Calculated properties

r²SCAN+rVV10 run on α-cristobalite SiO2 (101) with silanol number α_OH = 4.9 nm⁻² (single silanols), surface O atom (bonded to Si, and to Mo of the adsorbate; 0.4 Å below the adsorbate-free surface's top heavy atom) beside the adsorbed product of the step O-MoCl4* + AlHMe2 → O-MoHCl3* + AlMe2Cl (earlier: MoCl5 binds at O-H and loses Cl as HCl), adsorbed at a surface density of 0.61 × 10¹⁴ per cm² (remark: the product may have lower forms) finished: bonded O–Si distance = 1.67 angstrom, d(O–Mo_ads) = 1.79 angstrom
LAK run on titanium silicide (Ti5Si3) in P6_3/mcm (remark: not checked against measurements) finished: ρλ along the a axis at constant λ = 27.2 ×10⁻¹⁶ Ω m², ρ₀λ product along c (constant mean free path approximation) = 16.0 ×10⁻¹⁶ Ω m², orientation-averaged ρ₀λ figure of merit in the constant-mean-free-path approximation = 22.1 ×10⁻¹⁶ Ω m²
ωB97M-V/SMD//B3LYP-D4 run on the first transition state in the aqueous cleavage of the Si-F bond of Si(OSiH3)(OH)2-F (a cluster model of fluorinated SiO2) by water, 3 further explicit waters, in pure water, associative path; at this point: Si-O forms finished: WBI of the Si–F bond to the leaving group = 0.55, IAO charge on the central Si atom = 1.95 e, partial charge on the leaving fluorine from intrinsic atomic orbital analysis = -0.62 e, forming-bond Si–O Wiberg index = 0.23
PBEsol + defect scattering theory run on nickel silicide (Ni2Si) in Pnma, Ni-site Cu (Cu(Ni)), Ni site, Wyckoff 4c, nearest neighbor Si, d_NN = 2.32 Å (remark: not checked against measurements) finished: isotropic average of the dilute-limit defect resistivity per at.% = 3.07 μΩ cm per at.%
rev-vdW-DF2 run on chain-C6 adsorbed on Si-terminated TaSi2(10-12), chain-C6: a chain of bare carbon atoms finished: shortest C–Si bond length between adsorbate and surface = 1.84 angstrom, shortest C–Ta bond length between adsorbate and surface = 2.20 angstrom, longest C-C bond length in the adsorbate = 1.47 angstrom
RPBE//rev-vdW-DF2 run on Mo(OH)/Mo(111) adsorption system (remark: the same calculation in rev-vdW-DF2 missed its lab check) finished: energy of formation from Mo(s), H2O(g) and H2(g) = -1.09 eV
r²SCAN ΔSCF on r²SCAN+rVV10 geometries run on pristine ruthenium (0001) substrate, surface Ru atom (bonded to 9 Ru, and to 2 C of the adsorbate; level with the adsorbate-free surface's top heavy atom) beside intact adsorbed benzotriazole, adsorbed at a surface density of 0.99 × 10¹⁴ per cm² (remark: its lab check passed, but had no case like this) finished: BE(Ru 3d5/2) relative to the Fermi edge with single-line experimental calibration = 279.67 eV, ruthenium 3d5/2 core-electron binding energy shift (ΔCEBE) from the same level in the substrate = -0.33 eV, Ru 3d5/2 initial-state shift vs. the substrate line = -0.35 eV, final-state component of the Ru 3d5/2 CLS (referenced to the substrate line) = 0.02 eV
PBE0-D3(BJ)/SMD//B3LYP-D4 with 12 explicit outer waters run on the aqueous half-reaction [CuF(H2O)5]⁺ + e⁻ ⇌ [CuF(H2O)3] + 2 H2O (remark: the method's mean absolute error on like measurements is 0.19 V) finished: E⁰ vs. standard hydrogen electrode = 0.20 V
r2SCAN run on H at an O vacancy site in amorphous In Ga oxide with In and Ga in the atomic ratio 1:5, q = 0, d(H–Ga) = 1.58 Å, d_min(H···O) = 2.60 Å (remark: a learned potential made the glass) finished: q_Bader(H) = -0.42 e
r2SCAN run on Σ59 (7-13)[11-2] symmetric tilt grain boundary in rock-salt ZrN (remark: not checked against measurements) finished: Griffith work of fracture to the crystal's plain, relaxed surfaces = 2.24 J/m^2, W_sep (perfect crystal, cleaved on the boundary planes) = 4.52 J/m^2
r2SCAN run on monoclinic HfO2 in P2_1/c, B in an interstitial position (B(i)), net spin moment: 0 μB for charge +3, 1 μB for charge +2, metastable defect configuration for charge +3 (remark: one charge is never the lowest (negative U); from an extrapolated curve; such values missed their lab check) finished: E(q = +2, R_eq of q = +3) − E(q = +2, R_eq of q = +2) = 1.84 eV, HR factor, q = +2, starting at the q = +3 geometry = 41
LC-ωPBE-D3(BJ)/SMD//B3LYP-D4 run on aqueous cleavage of the Si-Si bond of Si(SiH3)(PH2)(OH)-SiH3 (a cluster model of silicon with phosphorus) by F⁻, explicit solvation by 3 further H2O, 1 mol dm⁻³ etchant, associative mechanism as an alternative to the lowest route found (remark: this method missed its lab check) finished: effective activation Gibbs energy at 25 °C (maximum rise above the lowest preceding minimum, reactants included) = 91.4 kJ/mol